First-principles data

When Ni(C₂H₅)Cl(ads) → NiCl(ads) + C₂H₅(ads) on Ni₂Al₃(10-11) with Al termination is calculated with RPBE//rev-vdW-DF2 (remark: this method puts whole depositions too far uphill), the surface reaction energy ΔE, each adsorbate in its own cell is -0.44 eV.
When an O atom (neighbours Zn at 1.88 Å (which has 4 O), In at 2.09 Å (5 O), In at 2.13 Å (6 O); 3.49 Å from the defect) at an O vacancy (charge +2; the missing O was bonded to 3 In; nearest metals In at 2.1 Å, In at 2.5 Å, In at 2.8 Å, Zn at 3.0 Å and Zn at 3.3 Å) in amorphous InZnO_x (In/Zn = 2/1) (1 eV broadening, energies calibrated against the measured ZnO peak) is calculated with r²SCAN with half a core hole (remark: such values missed their lab check; a learned potential made the glass; includes a lasting rearrangement of the glass), the O K-edge absorption onset at a cross section of 0.25 Mb is 531.05 eV, the O K-edge XAS centroid (528–548 eV) is 538.41 eV, the oxygen K-edge absorption peak energy (1st of 4 peaks) is 534.7 eV, the position of the 2nd of 4 oxygen K-edge absorption peaks is 536.4 eV, the position of the 3rd of 4 oxygen K-edge X-ray absorption peaks is 540.3 eV and the O K-edge XAS peak position (4th of 4 peaks) is 545.3 eV.
We ran RPBE on rescaled r²SCAN geometries on an unsupported (110) film with a thickness of 1.27 nm, made of zirconium trialuminide [I4/mmm] (D023, 9 atomic planes, Al termination on top and bottom) (remark: this method missed its lab check on elements' work functions) and found that its Φ is 4.01 eV.
When polar orthorhombic ZrO₂ (space group 29) with cation-site Ga at 6.25% and compensating O vacancies on 1.56% of the O sublattice (in-plane lattice fixed to the polar phase's (001) plane at -2% biaxial strain, most stable orientation of this phase, one Zr₃₀Ga₂O₆₃ special quasirandom structure) is calculated with DFT (LDA) (remark: not checked against measurements), the relative energy (polar Pca2_1 film = 0) is -22.2 meV per formula unit.
When Ag at an interstitial site in MgZnO₂ [Pmc2₁] (ordered structure, atoms exchanged with the bulk elements) is calculated with r²SCAN with HSE06 band edges (remark: a lower state may be missing; not checked against measurements), the formation energy with the Fermi level at midgap is 3.21 eV and the most stable charge state with the Fermi level at midgap is 1 e.
We ran r²SCAN+rVV10 on bare C54-TiSi2(001) (in the lower form that is left once adsorbed Zr(NEtMe)4 is removed) (remark: the thin slab distorts; the surface is metastable, as it has a lower form) and found that its E_vac − EF is 4.15 eV.
When an O atom (neighbours Zn at 1.91 Å (which has 4 O), Zn at 1.94 Å (4 O), In at 2.14 Å (5 O), In at 2.37 Å (4 O); 3.3 Å from the defect) at an O vacancy holding one H (charge -1; as H on metal; the missing O was bonded to 3 In and 1 Zn; nearest metals In at 2.1 Å, Zn at 2.3 Å, In at 2.4 Å, In at 2.4 Å and In at 3.1 Å) in amorphous 1:3:6 indium-gallium-zinc oxide is calculated with LAK on r²SCAN geometries (remark: such values missed their lab check; a learned potential made the glass; it may ionize in a larger cell; metals trap two of the electrons, and in HSE06 such forms are almost never as stable as charge +1), the ¹⁷O quadrupolar coupling constant C_Q is 1.47 MHz and the ηQ is 0.75.
We ran HISS on Sn-on-Zn substitutional defect near the amorphous Al₂O₃/amorphous InGaZn₄O₇ heterointerface (2.7 Å from interface 2 in a-InGaZn₄O₇, coordinated by 4 O) (remark: one site in one model; one charge is only metastable; the glass itself may hold the carrier; the same calculation in HSE06 missed its lab check) and found that its +2/+1 trap level above the valence band edge of amorphous InGaZn₄O₇ is 3.80 eV.